Computed values

compound & space group & case & functional & cell volume per atom [Å^3/atom] \\
\hline
InAl7N8 & P3m1 & -2% biaxial strain in the (10-10) plane & MACE-MPA-0+D3(BJ) (machine-learned potential) & 11 \\